Simulation summary

According to LAK on r2SCAN geometries, a Ga atom (bonded to 4 O; 2.52 Å from the defect) at an O vacancy (charge +2; the missing O was bonded to 1 Ga and 2 Zn; nearest metals Zn at 2.2 Å, Zn at 2.4 Å, Ga at 2.5 Å, Ga at 2.7 Å and Ga at 2.7 Å) in a-InGaZnO4 model prepared by cooling at 270 K/ps (remark: such values missed their lab check; a learned potential made the glass; includes a lasting rearrangement of the glass) has a quadrupole coupling C_Q of ⁷¹Ga of 26.4 MHz.